Calculated properties

ruthenium metal (P6_3/mmc, no. 194), step along [-12-10] on the (10-10) surface, unreconstructed, terrace ending in a close pair of planes, one layer high, from the vicinal (40-41) surface with terraces 16.9 Å wide, second lowest-energy edge termination in PBEsol, whose least coordinated atom is Ru with 6 neighbours by r2SCAN+rVV10 on rescaled PBEsol geometries (remark: this method missed its lab check; run without spin, though a magnetic state lies lower) -> formation energy per step-edge period 739 meV, ledge energy per unit length 273.6 meV/Å
Cu2O(100) with 5.6 bridging OH per nm² (a model of copper's native oxide), methoxo(methyl)bis(methylcyclopentadienyl)hafnium adsorbed, 1.43 nm² cell by transition-state theory on optB88-vdW//r2SCAN+rVV10 (remark: not checked against measurements) -> E_a(molecular desorption, 250 °C) in the Arrhenius rate law 1.14 eV, common logarithm of k_des in s⁻¹ for the molecularly adsorbed species leaving intact at 150 °C 6.0, common logarithm of k_des in s⁻¹ for the molecularly adsorbed species leaving intact at 250 °C 8.6, common logarithm of k_des in s⁻¹ for the molecularly adsorbed species leaving intact at 350 °C 10.4, common logarithm of k_des in s⁻¹ for the molecularly adsorbed species leaving intact at 450 °C 11.6